DFT results

| crystal | space group | case | theory | longitudinal modulus used as AMSET input [GPa] |
|---|---|---|---|---|
| SrNb2Se4 | Pbcm | temperature: 600, bands: hse06, carriers: holes, doping: 19 | strained cells' stresses (r2SCAN) | 118 |
| Ga3SiAs3 | R3 | temperature: 300, bands: hse06, carriers: electrons, doping: 18 | strained cells' stresses (r2SCAN) | 140 |
| SrPt₄As₆ | R-3, no. 148 | temperature: 600, bands: hse06, carriers: electrons, doping: 19 | strained cells' stresses (r2SCAN) | 214 |
| Cs₂MgSnCl₆ | Fm-3m, no. 225 | temperature: 600, bands: hse06, carriers: holes, doping: 19 | strained cells' stresses (r2SCAN) | 51 |
| Ga₃PTe₃ | Cc, no. 9 | temperature: 900, bands: hse06, carriers: holes, doping: 19 | strained cells' stresses (r2SCAN) | 77 |
| NaInSb2 | P-421m | temperature: 600, bands: hse06, carriers: holes, doping: 19 | strained cells' stresses (r2SCAN+rVV10) | 41 |
| CsPbP | P6₃mc, no. 186 | temperature: 600, bands: hse06, carriers: holes, doping: 19 | strained cells' stresses (r2SCAN+rVV10) | 47 |
| LaNb₃S₆ | P6₃22, no. 182 | temperature: 900, bands: hse06, carriers: holes, doping: 19 | strained cells' stresses (r2SCAN+rVV10) | 155 |
| TlInS₂ (thallium indium sulfide) | R-3m, no. 166 | temperature: 600, bands: hse06, carriers: electrons, doping: 19 | strained cells' stresses (r2SCAN) | 88 |
| CuAu₃Ga₂Al₂Te₈ | P2, no. 3 | - | strained cells' stresses (r2SCAN+rVV10) | 45 |
| Cu₂MoO₄ | P2/c, no. 13 | temperature: 900, bands: hse06, carriers: holes, doping: 19 | strained cells' stresses (r2SCAN+U) | 106 |
| HgAsP | Pna2₁, no. 33 | temperature: 900, bands: hse06, carriers: electrons, doping: 19 | strained cells' stresses (r2SCAN) | 83 |
| Y2GeI2 | R-3m | temperature: 900, bands: hse06, carriers: electrons, doping: 19 | strained cells' stresses (r2SCAN+D4) | 45 |
| Si2TeS | Cc | temperature: 900, bands: hse06, carriers: holes, doping: 19 | strained cells' stresses (r2SCAN+rVV10) | 48 |
| In₂SiTe | I-42d, no. 122 | temperature: 300, bands: hse06, carriers: electrons, doping: 19 | strained cells' stresses (r2SCAN+rVV10) | 78 |
| Ag3AuIn2Ga2Te8 | P-4 | temperature: 900, bands: hse06, carriers: holes, doping: 19 | strained cells' stresses (r2SCAN+rVV10) | 70 |
| stannite Cu2CdSiTe4 | I-42m | - | strained cells' stresses (r2SCAN+rVV10) | 88 |
| Ag₂MgGeTe₄ | I-4, no. 82 | temperature: 900, bands: hse06, carriers: electrons, doping: 19 | strained cells' stresses (r2SCAN+rVV10) | 62 |
| Li₃Sr₂NbP₄ | P-3m1, no. 164 | temperature: 900, bands: hse06, carriers: holes, doping: 19 | strained cells' stresses (r2SCAN) | 91 |
| CdSn₁₂Te₁₀S₃ | R3, no. 146 | temperature: 300, bands: hse06, carriers: holes, doping: 19 | strained cells' stresses (r2SCAN) | 47 |
| NiAs-type MgTe | P63/mmc | - | strained cells' stresses (r2SCAN+rVV10) | 86 |